W5Cr4V3 (#44) by LDA (remark: doubtful: it includes the strain energy of another functional's geometry) → formation energy referenced to the Fm-3m phases of VW3 and VCr3 53.65 meV/atom